Simulation summary

Task: estimate the SevenNet-0 (machine-learned potential) result for the indium yttrium oxide InYO2 in P63/mmc (remark: doubtful: it relaxed to a cell whose proportions differ from the given one's by over 8%; without LO-TO splitting).
Answer: highest optical phonon frequency at Γ 595 cm-1